MnCo$_2$Al (space group Fm$\bar{3}$m), Sn$_{\mathrm{Mn}}$ defect, 1 in 8 by r2SCAN → ΔE$_{sub}$ 1.24 eV
MgLaRhSi$_2$ (space group I$\bar{4}$m2), Sn$_{\mathrm{Si}}$ defect, 1 in 10 by MS1 (remark: doubtful: it includes the strain energy of another functional's geometry) → ΔE$_{sub}$ 0.27 eV
L10 VIr (space group P4/mmm), Mg$_{\mathrm{V}}$ defect, 1 in 16 by r2SCAN → ΔE$_{sub}$ 0.73 eV
hexagonal Sb2Te (space group P-3m1), Br substituting for Te (3-fold site), 1 in 12 by r²SCAN+D3(BJ) → ΔE$_{sub}$ -0.08 eV
scheelite-type BaWO$_4$, Ce$_{\mathrm{W}}$ defect, 1 in 4 by r2SCAN → ΔE$_{sub}$ 3.22 eV
Mg2ScNbO6 (space group R3), Cl substituting for O (site 1 of 2), 1 in 24 by MS0 (remark: doubtful: it includes the strain energy of another functional's geometry) → ΔE$_{sub}$ 4.63 eV
Nb$_2$Cr$_3$Fe (space group R$\bar{3}$m), Sc$_{\mathrm{Nb}}$ defect, 1 in 8 by MACE-MPA-0 (machine-learned potential) → ΔE$_{sub}$ 0.12 eV
Y$_4$RuPt$_3$ (space group P4/mmm), Hf$_{\mathrm{Y}}$ defect (14-fold site), 1 in 16 by HSE06 → ΔE$_{sub}$ -0.21 eV
ScZrS (space group P4/nmm), Mo substituting for Sc, 1 in 8 by LDA (remark: doubtful: it includes the strain energy of another functional's geometry) → ΔE$_{sub}$ 3.31 eV
Al3P2As (space group Cmc21), Sn substituting for Al (site 2 of 3), 1 in 36 by PET-MAD-S 1.6 (machine-learned potential) → ΔE$_{sub}$ 1.19 eV
WMo2Se2Te4 (space group P-6m2), Sb substituting for W, 1 in 4 by MACE-MPA-0 (machine-learned potential) (remark: doubtful: it includes the strain energy of another functional's geometry) → ΔE$_{sub}$ 2.32 eV
SrSc2TiO6 (space group Pmn21), Na substituting for Sr, 1 in 4 by PBEsol → ΔE$_{sub}$ 4.23 eV
In2Te3 (space group P1), Zn substituting for In (4-fold site), 1 in 14 by LDA (remark: doubtful: it includes the strain energy of another functional's geometry) → ΔE$_{sub}$ 0.42 eV
InAl$_2$BN$_4$ (space group P$\bar{4}$2m), Ti$_{\mathrm{In}}$ defect, 1 in 8 by PBEsol → ΔE$_{sub}$ -2.74 eV
rock-salt TiC (space group Fm$\bar{3}$m), Ce$_{\mathrm{Ti}}$ defect, 1 in 16 by PBEsol → ΔE$_{sub}$ 4.41 eV
CdHg2Zn2Se5 (space group F222), As substituting for Se (next to 2 Hg and 2 Zn), 1 in 15 by PBEsol+D3(BJ) (remark: doubtful: it includes the strain energy of another functional's geometry) → ΔE$_{sub}$ 1.63 eV
Ca$_3$PdGa$_3$Ge$_2$ (space group P31m), Si$_{\mathrm{Ge}}$ defect, 1 in 6 by MACE-MPA-0 (machine-learned potential) → ΔE$_{sub}$ 0.34 eV
PtNi$_2$Cu$_5$ (space group Pbam), Ag$_{\mathrm{Pt}}$ defect, 1 in 4 by PET-OMat-S (machine-learned potential) → ΔE$_{sub}$ 0.82 eV
Cd2Hg2ZnS5 (space group F222), Al substituting for Hg, 1 in 6 by HSE06 (remark: doubtful: it includes the strain energy of another functional's geometry) → ΔE$_{sub}$ -1.19 eV
L11 PtCu (space group R$\bar{3}$m), Cr$_{\mathrm{Cu}}$ defect, 1 in 16 by HSE06 → ΔE$_{sub}$ -0.19 eV
Cu2ZnSiSe2Te2 (space group C2), As substituting for Te, 1 in 12 by PBEsol → ΔE$_{sub}$ 0.45 eV
Ba$_4$In$_2$O (space group I4$_1$/amd), Bi$_{\mathrm{In}}$ defect, 1 in 8 by HSE06 → ΔE$_{sub}$ -0.91 eV
Au$_6$Cu$_5$ (space group Immm), Cd$_{\mathrm{Au}}$ defect (next to 5 Au and 6 Cu), 1 in 18 by OFR2 (remark: doubtful: it includes the strain energy of another functional's geometry) → ΔE$_{sub}$ -0.14 eV
Ga$_2$Se$_2$Te (space group I4$_1$md), Bi$_{\mathrm{Te}}$ defect, 1 in 6 by PET-OMat-S (machine-learned potential) → ΔE$_{sub}$ 1.22 eV
2H-SnS2 (space group P-3m1), Bi substituting for Sn, 1 in 9 by HSE06+D3(BJ) (remark: doubtful: it includes the strain energy of another functional's geometry) → ΔE$_{sub}$ 1.78 eV
Ca$_2$SnO$_4$ (space group Pbam), C$_{\mathrm{O}}$ defect (5-fold site), 1 in 32 by MS2 (remark: doubtful: it includes the strain energy of another functional's geometry) → ΔE$_{sub}$ 8.83 eV
In$_3$Te$_4$ (space group R$\bar{3}$m), Al$_{\mathrm{In}}$ defect (site 1 of 2), 1 in 12 by optPBE-vdW → ΔE$_{sub}$ -0.08 eV
BaCuAs (space group P2$_1$3), K$_{\mathrm{Ba}}$ defect, 1 in 16 by LDA (remark: doubtful: it includes the strain energy of another functional's geometry) → ΔE$_{sub}$ 1.52 eV
Sr$_2$MnPt$_3$Si$_4$ (space group C222), Pd$_{\mathrm{Pt}}$ defect (4-fold site), 1 in 9 by HSE06 → ΔE$_{sub}$ 0.46 eV
Sc$_6$Ru$_5$Fe (space group C2/m), Ni$_{\mathrm{Ru}}$ defect (site 1 of 3), 1 in 10 by PBEsol → ΔE$_{sub}$ -0.22 eV
SiTe$_2$, Sn$_{\mathrm{Si}}$ defect in a sheet, 1 in 8 by PET-OMAD-S (machine-learned potential) → ΔE$_{sub}$ -0.05 eV
HfCu$_4$Zn$_4$ (space group I4/mmm), Ga$_{\mathrm{Zn}}$ defect, 1 in 12 by SevenNet-l3i5 (machine-learned potential) → ΔE$_{sub}$ -0.11 eV